Computed values

MEAM (force field) gives Ti (Fm-3m) a bulk modulus of 109 GPa. Experiment gives Ti (P63/mmc) a bulk modulus of 108 GPa (polycrystal, 293 K).